{"formula": "CdHgZnS3", "sg": "P2_1", "case": "(100) slab, 12.0 Å thin film", "xc": "hybrid DFT (HSE06)", "electron affinity (EA) [eV]": 4.10}
{"formula": "Pd8Si2S", "sg": "P-1", "case": "v_Pd⁰ (13-fold site), 33-atom supercell, referenced to the pure elements", "xc": "DFT (r2SCAN)", "E_f [eV]": 0.97}